First-principles data

r2SCAN on r2SCAN+rVV10 geometries gives a free-standing ZrO2 slab (parent phase: monoclinic P21/c, orientation: (-111), cation layers: 6) (2 × H2O on each surface, 2 Al replacing Zr with 1 O vacancy per 44 Å², dopants in cation layer 1) (remark: the same calculation in r2SCAN+rVV10 missed its lab check; includes a lasting rearrangement of the host) a ΔE_seg vs. mid-slab site (< 0 if segregation is favored) of -1.046 eV per Al.